compound; functional; Stark shift of E_g [meV]
H/Ge1Si1Ge3/H stack (+0.35% strain, 1.5E13 electrons/cm²); r2SCAN; -127